r2SCAN+rVV10 predicts that PaRbSe<sub>2</sub>S in P4/mmm has an effective mass of holes in the a–b plane of 0.32 m₀ and a hole effective mass along [001] of 23 m₀. r2SCAN predicts that Sn<sub>3</sub>Sr<sub>2</sub> in P4/mbm has a DOS(E<sub>F</sub>) of 0.47 per eV per atom. r2SCAN predicts that In7Sb in Fm-3m has an ω<sub>p</sub> of 6.82 eV, an rms band velocity at the Fermi level of 10.1 ×10⁵ m/s and a product of electrical resistivity ρ and carrier mean free path λ of 11.7 ×10⁻¹⁶ Ω m². r2SCAN predicts that Cu<sub>3</sub>NiLa<sub>2</sub>Si<sub>4</sub> in P-4m2 has a heat of formation of -0.65 eV atom⁻¹.